crystal  symmetry  theory  result
Al₄Au₃Cu₄  I4/mmm, #139  r2SCAN  resistivity–mean free path product along the worst axis 26.4 ×10⁻¹⁶ Ω m²
NiYbSi₂  Cmcm, #63  r2SCAN  elastic stiffness constant C44 82.3 GPa; elastic stiffness constant C55 59.1 GPa; elastic stiffness constant C66 67.3 GPa
V₁₇Zr₂  R3̄m, #166  r2SCAN  Zr 4d contribution to N(EF) in states per eV per Zr atom 0.57; V 3d contribution to N(EF) in states per eV per V atom 0.80
PtPd₃K₂Se₆  R3̄m, #166  r2SCAN+rVV10  hull distance 0.0 meV/atom; energy of cohesion 3.83 eV atom⁻¹; density 5.97 g/cm3; formation energy E_f calculated with spin–orbit coupling (SOC) -0.700 eV atom⁻¹
Fe₈V₄Y  I4/mmm, #139  r2SCAN  volume 13.6 Å³/atom
CdMg₃Te₄  P4̄3m, #215  r2SCAN+rVV10 shifted to the HSE06 gap  long-wavelength index of refraction 2.36; ε_inf 5.56; index of refraction at 589 nm 2.53; Abbe number (νd) 9.4; direct optical absorption onset E_onset at 1 μm⁻¹ 2.78 eV; calculated excess of the optical onset over the energy gap 0.03 eV
Ba3Au2P4  C2/m  r2SCAN+rVV10  mean atoms-in-molecules (AIM) basin volume for Ba 25.8 Å3; mean atoms-in-molecules (AIM) basin volume for Au 25.7 Å3; mean atoms-in-molecules (AIM) basin volume for P 23.2 Å3
RbPoO₃H  P1̄, #2  r2SCAN  splitting of the top two valence bands 0.37 eV
Cr₄Mo₃V  Pmmm, #47  r2SCAN  V 3d contribution to N(EF) in states per eV per V atom 0.41; Mo 4d contribution to N(EF) in states per eV per Mo atom 0.28; Cr 3d contribution to N(EF) in states per eV per Cr atom 0.33
Ag6F5  C2/m  r2SCAN  λ at the reflectance dip 420 nm; R_min at the reflectivity dip 10 %
Cu₉Mn₃Ce₂As₇  P6̄, #174  r2SCAN  maximum sphere-projected spin moment 4.09 μ_B
Li3CmAs2  P-3m1  r2SCAN  mean atoms-in-molecules (AIM) basin volume for Li 3.6 Å3; mean atomic basin volume of curium from Bader analysis 21.5 Å3; mean atoms-in-molecules (AIM) basin volume for As 38.0 Å3
AlAg₂Cl₆  C2/c, #15  r2SCAN+rVV10  DOS(EF) 0.34 per eV per atom
Co₂ZrSc  P4/mmm, #123  r2SCAN  lightness (L*) 74; redness (a*) 0.00; b* value -4; chroma C* 4
Mn₂CeGe₂  I4/mmm, #139  r2SCAN  volume 19.0 Å³/atom
KThP3O10  P212121  r2SCAN  mean atoms-in-molecules (AIM) basin volume for K 21.4 Å3; mean atoms-in-molecules (AIM) basin volume for Th 17.0 Å3; mean atoms-in-molecules (AIM) basin volume for P 2.9 Å3; mean atoms-in-molecules (AIM) basin volume for O 16.5 Å3